DFT results

According to r²SCAN, V8SeS3 in I4mm (remark: doubtful: it includes the strain energy of another functional's geometry) has a mixing energy relative to V2S and V2Se in the P4/nmm structure of -0.632 meV atom⁻¹.